Within r²SCAN shifted to the HSE06 gap, Na6TeO6 (R-3) is found to have a refractive index at long wavelengths of 1.66, an electronic permittivity of 2.74, a refractive index at 589 nm of 1.69, a birefringence at long wavelengths of 0.042, a birefringence at 589 nm of 0.047 and a Abbe number of 30.